We ran r2SCAN+U, with Yb²⁺ and U = 5 eV on Ba3YbB8S16 (space group P422) (U: 5, valence: 2) and found that its r2SCAN+U energy of the highest occupied 4f state is 0.6 eV.